- ScRuGa₅ (P4/mmm): HSE E_form -0.53 eV per atom